First-principles data

## CoMo (P4/mmm), under biaxial strain of +1% in the (001) plane
r2SCAN meta-GGA results
lattice strain Δd/d_0 of the (001) planes: -0.841 %

## AgHg2BSe4 (I-4), +0.8% biaxial strain in the (001) plane
r2SCAN meta-GGA results
lattice strain Δd/d_0 of the (001) planes: -1.107 %

## NbTlNa2O4 (I-42m), under biaxial strain of -2% in the (001) plane
r2SCAN meta-GGA results
lattice strain Δd/d_0 of the (001) planes: 4.023 %

## copper indium selenide (P-4m2), under biaxial strain of -1.5% in the (001) plane
r2SCAN meta-GGA results
lattice strain Δd/d_0 of the (001) planes: 1.968 %

## MgCaS2 (P4/mmm), under biaxial strain of +2.4% in the (001) plane
HSE06 hybrid DFT results
lattice strain Δd/d_0 of the (001) planes: -0.996 %

## tantalum(IV) fluoride (I4/mmm), under biaxial strain of -1% in the (001) plane
r²SCAN+D3(BJ) results
lattice strain Δd/d_0 of the (001) planes: -0.153 %

## BaYF5 (P4/mmm), -2.25% biaxial strain in the (001) plane
r2SCAN meta-GGA results
lattice strain Δd/d_0 of the (001) planes: 1.978 %

## Ge5Si (I-4m2), -0.8% biaxial strain in the (001) plane
HSE06 hybrid DFT results
lattice strain Δd/d_0 of the (001) planes: 0.573 %